First-principles data

SiO2(101) (α-cristobalite, OSiMe3: 2.4 nm⁻², OH: 2.4 nm⁻²), C atom (in a molecule with no bond to the surface; bonded to H, C and N; 0.5 Å above the adsorbate-free surface's top heavy atom) of intact adsorbed imidazole, 0.61 nm⁻² coverage; PBEsol ΔSCF on r²SCAN+rVV10 geometries (remark: not checked against measurements; one of several forms of this termination); core-level C 1s binding-energy shift (relative to C bonded to H, C and N in gaseous imidazole, 1.37 and 1.37 Å from its heavy neighbours): -0.58 eV
otherwise bare Ge(111) (2×2) adatom surface, reaction I* + H* → HI(g) (recombinative desorption) at an adatom and the nearest rest atom (Ge-I and Sn-H), 1.66 nm² supercell; r²SCAN+rVV10 (remark: the saddle may be that of another motion); d(I–H) at the TS (bond formed): 1.70 Å; TS bond length of the Sn–H bond that is cleaved: 2.33 Å; TS bond length of the Ge–I bond that is cleaved: 3.85 Å; lower bound on the imaginary vibrational wavenumber of the transition state: 11 cm⁻¹
bare Ti(0001), C atom (in C4MoO4; bonded to O and Mo, and to 3 Ti of the surface; one of 3 alike) of reacted Mo(CO)6 (split into C4MoO4 (on Ti), C (on Ti), O (on Ti) and CO (on Ti)), coverage 0.84 per nm²; PBEsol ΔSCF on r²SCAN+rVV10 geometries (remark: its lab check passed, but had no case like this; other products may be lower); BE(C 1s) relative to the Fermi edge with single-line experimental calibration: 284.28 eV
fluorinated monoclinic HfO2(001) surface with 7.6 bridging F atoms per nm², Zr atom (bonded to 4 Cl, and to O and F of the surface) of intact adsorbed ZrCl4, 0.95 nm⁻² coverage; PBEsol ΔSCF on r²SCAN+rVV10 geometries (remark: its lab check passed, but had no case like this; one of several forms of this termination; the surface is metastable, as it has a lower form; its calibration, in a metal, may not carry over; less sure for a transition metal in a compound); Zr 3d5/2 core ionization energy (relative to the vacuum level of the surface with no adsorbate, calibrated using one experimental peak): 187.79 eV
bare β-Si3N4(0001), surface Si atom (bonded to 4 N; 0.2 Å below the adsorbate-free surface's top heavy atom) beside reacted CF4 (split into CF2 (on N) and 2 × F (on Si)), coverage 0.67 per nm²; r²SCAN ΔSCF on r²SCAN+rVV10 geometries (remark: its lab check passed, but had no case like this; the surface is metastable, as it has a lower form; other products may be lower); Si 2p3/2 core ionization energy (relative to the vacuum level of the surface with no adsorbate, calibrated using one experimental peak): 107.98 eV; Si 2p3/2 BE shift from the substrate signal: 1.17 eV; initial-state part of BE(Si 2p3/2) − BE(substrate Si 2p3/2): 1.03 eV; final-state (screening) contribution to the Si 2p3/2 binding energy shift from the substrate line: 0.14 eV
gaseous SCl, name: sulfur monochloride; binary-encounter-Bethe (BEB) theory on G0W0 levels//ωB97X-D3(BJ) (remark: not checked against measurements); total ionization cross section at an incident electron energy of 70 eV: 7.14 Å²; total ionization cross section at an incident electron energy of 100 eV: 6.73 Å²; total ionization cross section at an incident electron energy of 200 eV: 5.08 Å²; total ionization cross section at an incident electron energy of 500 eV: 2.86 Å²; total ionization cross section at an incident electron energy of 1000 eV: 1.70 Å²
GeO2 with an amorphous structure, reaction Ge-O + HBr → Ge-Br + H-O of one molecule with one Ge-O bond, attack on Ge bonded to 4 O, cleaving one typical 1.75 Å bond to O that bridges 2 Ge at 135°; PBE0-D3(BJ) on r²SCAN+rVV10 geometries (remark: the same calculation in r2SCAN+rVV10 missed its lab check on reaction energies; a learned potential made the glass; the attacked bond doesn't fully break); net reaction energy E_rxn (reference: molecule in vacuum and empty glass matrix, negative values favorable): 0.35 eV
bare Pt(111), ordered monolayer of the thiol C11H25NS (R-SH → RS* + ½ H2, R = 11-aminoundecyl), 3.75 molecules per nm², 1 per cell; r²SCAN+rVV10 on rev-vdW-DF2 geometries (remark: not checked against measurements); energy of reaction per attached molecule starting from the unfunctionalised substrate and the gas (negative if downhill): -2.76 eV; WF of the uncoated surface: 5.83 eV
rutile SnO2 [P42/mnm], Co migration by the interstitial mechanism, path: the lowest for long-range travel along one line, charge +3; DFT (r2SCAN) (remark: a change of spin could lower the barrier; not checked against measurements); activation energy for migration: 1.01 eV; pressure derivative of the migration barrier, dE_m/dP: 4.0 Å3
gas-phase dissociative ionization e⁻ + Ge(OH)(iPr-amd) → Ge(iPr-amd) + OH⁺ + 2 e⁻, iPr-amd: N,N'-diisopropylacetamidinato; r²SCAN-D4//ωB97X-D3(BJ) (remark: not checked against measurements); thermochemical threshold at 0 K: 16.98 eV
ordered Hf0.5Zr0.5O2 [Pc], substitutional nitrogen on the oxygen site adjacent to substitutional strontium on the hafnium site (N_O–Sr_Hf), alloy with ordered site occupancies, energetically preferred defect structure taken separately for each charge; hybrid DFT (HSE06) (remark: the supercell may bias an open shell's anisotropy; not checked against measurements); CTL (+2/+1) referenced to the valence band edge, cell volume changed hydrostatically by -1.5%: 1.530 eV; CTL (+2/+1) referenced to the valence band edge, cell volume changed hydrostatically by +1.5%: 1.672 eV; (+2/+1) charge transition level above the VBM at -2% biaxial strain in the (001) plane: 1.407 eV; (+2/+1) charge transition level above the VBM at +2% biaxial strain in the (001) plane: 1.807 eV; (+2/+1) charge transition level above the VBM at -1% strain under uniaxial stress along [100]: 1.513 eV; (+2/+1) charge transition level above the VBM at +1% strain under uniaxial stress along [100]: 1.671 eV
pristine aluminum (111) substrate, Si atom (in SiH3; bonded to 3 H, and to Al of the surface) of the adsorbed product of the step SiH3(NiPr2) → SiH3* + NiPr2*, 0.91 nm⁻² coverage; r²SCAN+rVV10 (remark: the product may have lower forms); Si-H bond length (min): 1.49 Å; longest Si–H bond length: 1.50 Å; adsorbate–surface Si–Al bond length: 2.49 Å; height above the topmost non-hydrogen atom of the adsorbate-free surface: 2.7 Å
α-gallium mononitride, substitutional arsenic on the nitrogen site adjacent to substitutional zinc on the gallium site (As_N–Zn_Ga), lowest-energy structure taken separately for each charge; DFT (r2SCAN) (remark: not checked against measurements); P_min (q = -1, EF at VBM), lowest principal value of the elastic dipole tensor Pij (P > 0 for expansion): 20.4 eV; intermediate principal double-force moment of the defect (elastic dipole, positive = expansive), charge -1, Fermi level at the top of the valence band: 20.9 eV; largest elastic dipole eigenvalue at charge -1, Fermi energy at the valence-band maximum (positive if the lattice expands): 24.8 eV
elementary step SiHCl3* → SiCl3* + H* on CoSi2(111) (Si termination) with N,N'-diisopropylacetamidinate pre-adsorbed at 1.3 per nm², 1.49 nm² cell, iPr-amd: N,N'-diisopropylacetamidinate; harmonic transition-state theory on optB88-vdW//rev-vdW-DF2 (remark: the same calculation in rev-vdW-DF2 missed its lab check on clean surfaces' barriers; may be too fast, as any rise to the separated fragments isn't counted); 200 °C forward rate constant, log10(k/s⁻¹): 4.1; 300 °C forward rate constant, log10(k/s⁻¹): 5.6; 400 °C forward rate constant, log10(k/s⁻¹): 6.7; log10 of the reactive uptake coefficient at 300 °C, excluding site blocking by the layer: -5.8
zinc blende gallium monophosphide [F-43m], phosphorus-site vacancy (V_P), net magnetization 0 μB (q = -1), 1 μB (q = -2); HISS (remark: one charge is never the lowest (negative U)); configuration-coordinate difference ΔQ between the q = -1 and q = -2 equilibrium geometries: 3.33 amu^½ Å; largest atomic displacement between the -1 and -2 charge states: 0.20 Å
a-In-Zn-O (cation ratio In:Zn = 1:2), In atom (bonded to 6 O at 2.10 to 2.46 Å), quenched structure 5, no defects; HSE06 on r²SCAN geometries (remark: such values missed their lab check, which had only other elements; a learned potential made the glass); nuclear quadrupole interaction constant C_Q(¹¹⁵In): 148 MHz
zinc blende boron monophosphide [F-43m], substitutional vanadium on the boron site; hybrid DFT (HSE06); shortest V–P bond length, q = 0: 2.19 Å; vanadium displacement from the lattice site in the 0 charge state: 0.13 Å
α-aluminium oxide [R-3c], substitutional gallium on the aluminum site adjacent to substitutional yttrium on the aluminum site (Ga_Al–Y_Al), lowest-energy structure taken separately for each charge; hybrid DFT (HSE06) (remark: not checked against measurements); Ω_rel at q = 0: 16.2 Å3; slope of the defect formation energy versus biaxial strain in the (001) plane (tensile positive) for charge state 0: -515 meV/%; slope of defect formation energy vs. axial tensile strain, uniaxial stress in the [100] direction, q = 0: -180 meV/%
reaction Cu(hfac)(cod)* → Cu(CF3C(O)CC(CF3)O)(cod)* + H* on Al-terminated θ-CuAl2(001) precovered with 15.9 Al per nm², 1.83 nm² cell, cod: 1,5-cyclooctadiene, hfac: hexafluoroacetylacetonate; r²SCAN+rVV10//rev-vdW-DF2 (remark: the same calculation in rev-vdW-DF2 missed its lab check on clean surfaces' barriers; the surface itself rearranges); transition-state energy relative to the adsorbed reactant: 2.54 eV; apparent activation barrier, referenced to the gas-phase reactant: -0.54 eV
hydrogen interstitial close to the amorphous HfO2/amorphous SiO2 interface, amorphous HfO2 layer, 4.0 Å away from interface 1, bonded to 1 oxygen when the charge is +2 and to 3 hafnium when it is -1; hybrid DFT (HSE06) (remark: one site in one model; its depth differs with its charge); M_tot (spin) for charge state -1: 0.00 Bohr magnetons; shortest bond length of the H atom, to Hf, charge state -1: 1.969 Å; atomic charge of H in the intrinsic atomic orbital basis, charge state -1: -0.25 e
InGaZnO4 with an amorphous structure, reaction In-O + NH3 → In-NH2 + H-O of one molecule with one In-O bond, one reaction site selected for a low transition state, bond length 2.09 Å, 5 O on the attacked In, 1 Zn and 2 In on the leaving O, angles to that bond at O of 93° and 132°; PBE0-D3(BJ) on r²SCAN+rVV10 geometries (remark: a learned potential made the glass); calculated zone-center band gap of the bare supercell before adding the molecule: 3.42 eV; calculated Eg (supercell, Γ, pre-reaction complex): 3.26 eV; calculated Eg (supercell, Γ, product state): 3.16 eV
regular Si–Si linkage near the (001) Si/SiO2 interface (model #2), 1.9 Å into the Si from interface 1, total charge 0, reaction: Si-Si + NH3 → Si-NH2 + H-Si; HSE06 + transition-state theory with a kT/h prefactor (remark: one path at one site in one model; an end point may not be fully relaxed; more than one step, with one saddle converged; not checked against measurements); decadic logarithm of the ZPVE-corrected rate constant of the reverse reaction in s⁻¹ at 125 °C: -11.8; decadic logarithm of the ZPVE-corrected rate constant of the reverse reaction in s⁻¹ at 400 °C: -1.5
first transition state in the aqueous cleavage of the Si-Si bond of Si(OH)3-Si(GeH3)3 (a cluster model of SiGe) by HF2⁻, 3 further explicit waters, etchant at 1 mol/L, associative path; at this point: Si-F forms; ωB97M-V/SMD//B3LYP-D4; Si-Si WBO (bond to leaving group): 0.86; IAO partial charge of the central Si: 1.58 e; intrinsic atomic orbital (IAO) charge of the departing silicon: -0.12 e; Wiberg index of the developing Si···F bond: 0.18
gas-phase dissociation Cu(OH)(iPr-amd)⁺ → Cu(OH)⁺ + iPr-amd, iPr-amd: N,N'-diisopropylacetamidinato; ωB97M-V//ωB97X-D3(BJ) (remark: not checked against measurements); dissociation energy at 0 K: 4.68 eV